Calculated properties

SnGeSi (P-3m1) | r2SCAN meta-GGA | density of states within about 0.2 eV of the Fermi level 0.022 states/eV per atom
VPt (P4/mmm), -1% uniaxial strain along [001] | TPSS | density of states within about 0.2 eV of the Fermi level 0.683 states/eV per atom | mean Fermi velocity 4.580 10⁵ m/s
Sr2Ru4Si3Ge (Amm2), at 7.5 GPa | optB86b-vdW | density of states within about 0.2 eV of the Fermi level 0.371 states/eV per atom
Sr₂Al₃ (Fdd2, #43) | r2SCAN+D3(BJ)+SOC | density of states within about 0.2 eV of the Fermi level 0.556 states/eV per atom
TaNb₃ (P4/nmm, #129), lattice fixed to that of TaW₃ | optB86b-vdW | density of states within about 0.2 eV of the Fermi level 1.387 states/eV per atom
Y₃SbSe₂ (Immm, #71), lattice fixed to that of Y₃SbTe₂ | r2SCAN meta-GGA | density of states within about 0.2 eV of the Fermi level 0.514 states/eV per atom
Sc₂TaNbGe₂ (P4̄m2, #115) | LDA+SOC | density of states within about 0.2 eV of the Fermi level 0.997 states/eV per atom
BaPd2Au4 (I4/mmm) | DFT (PBEsol) | density of states within about 0.2 eV of the Fermi level 0.381 states/eV per atom | shear modulus (Hill average) 35.87 GPa | Young's modulus (Hill average) 97.83 GPa | elastic constant C11 159.3 GPa | elastic constant C12 121.5 GPa | elastic constant C13 80.03 GPa